fluorine replacing O at the (100) twin boundary in monoclinic HfO2, in charge state +1, with 1.10 nm² of boundary area per solute atom
functional: GGA-PBEsol
remark: not checked against measurements; no finite-size charge correction
impurity segregation energy at the most favourable site with respect to a substitutional lattice site in bulk HfO2 (negative = exothermic): -0.02 eV